{"compound": "gas-phase dissociative ionization SnH3(hmds) + e⁻ → SnH3 + hmds⁺ (rearranged) + 2 e⁻", "system": "hmds: bis(trimethylsilyl)amido", "method": "ωB97M-V//ωB97X-D3(BJ)", "remark": "not checked against measurements", "thermochemical threshold Eth(0 K) [eV]": 8.98}